[HSE06 ΔSCF on r²SCAN+rVV10 geometries] α-cristobalite SiO₂(101) with 4.9 Q³ silanols/nm², C atom (in a molecule with no bond to the surface; bonded to H and 2 N; C-N 1.33 Å) of intact adsorbed 1,2,4-triazole, coverage = 0.61/nm2 (remark: not checked against measurements): core-level C 1s binding-energy shift (relative to C bonded to H and 2 N in gaseous triazole, 1.32 and 1.34 Å from its heavy neighbours) = 0.22 eV